Simulation summary

The reaction PH3(g) → PH2* + H* (dissociative adsorption; PH2 goes to the Ga atom and H to the P atom) at two bonded surface atoms (bare Ga and bare P) on clean (110) surface of GaAs (1.35 nm² cell) was studied in r2SCAN+rVV10, where its length of the new P-Ga bond in the product equals 2.33 Å and its length of the new H-P bond in the product equals 1.42 Å.